{"compound": "KTlTeCl6", "space_group": "P4_2/mmc", "system": "under 3 GPa pressure", "method": "PET-OMat-S (machine-learned potential)", "V/N [Å3/atom]": 26.6}
{"compound": "L12 PdAu3", "method": "LDA", "V/N [Å3/atom]": 16.1}
{"compound": "KInSe2", "space_group": "I-42d", "method": "GGA-PBE", "conduction-band effective mass [m_0]": 0.28}
{"compound": "GaSnC2", "space_group": "R-3m", "system": "under 7.5 GPa pressure", "method": "r²SCAN", "lattice parameter a [angstrom]": 3.198, "unit-cell edge length c [angstrom]": 15.43, "ρ_calc [g cm⁻³]": 7.745, "mean nearest-neighbour (NN) spacing [angstrom]": 2.232, "average distance from the C site to its 6 nearest neighbors [angstrom]": 2.251}
{"compound": "InB3N3P", "space_group": "P3m1", "method": "r²SCAN+D3(BJ)", "ρ_calc [g cm⁻³]": 3.451, "mean nearest-neighbour (NN) spacing [angstrom]": 1.770, "lattice parameter a [angstrom]": 2.782, "unit-cell edge length c [angstrom]": 15.82, "average distance from the In site to its 3 nearest neighbors [angstrom]": 2.152}
{"compound": "L10 NiZn", "space_group": "P4/mmm", "method": "GGA-PBE", "ρ_calc [g cm⁻³]": 8.552, "mean nearest-neighbour (NN) spacing [angstrom]": 2.523, "lattice parameter a [angstrom]": 2.709, "unit-cell edge length c [angstrom]": 3.282, "closest interatomic contact involving nickel [angstrom]": 2.523, "lab value": "a = 2.751, c = 3.211 Å (tetragonal)"}
{"compound": "Al3PAsSb", "space_group": "P3m1", "system": "+1% axial strain in the [11-20] direction", "method": "GGA-PBEsol", "computed band gap [eV]": 0.45}
{"compound": "ordered Ge0.4Si0.6", "space_group": "R3m", "system": "ε_biax = +2% in the (0001) plane", "method": "Tersoff (force field)", "strain-induced change in total energy [meV/atom]": 10.33, "average in-plane stress (tensile positive) [GPa]": 3.820}